Simulation summary

B/P co-doped amorphous silica (3 B and 2 P per 14 Si, Si28B6P4O75 supercell), one H2O molecule, most stable site in a single supercell, center 1.93 Å from the nearest unperturbed host atom, shortest guest–host distance d(H–O) = 1.36 Å, static | r2SCAN+rVV10 (remark: the glass is a bond-switching model) | largest harmonic wavenumber of the guest species with the host immobilized 3580 cm^-1 | 2nd highest harmonic eigenfrequency of the guest with the glass immobilised 2360 cm^-1 | harmonic vibrational frequency of the guest's 3rd highest mode with the glass atoms frozen 1630 cm^-1 | 4th highest harmonic normal-mode frequency of the gas species with the glass network fixed 1090 cm^-1 | 5th highest harmonic normal-mode frequency of the gas species with the glass network fixed 980 cm^-1 | 6th highest harmonic normal-mode frequency of the gas species with the glass network fixed 580 cm^-1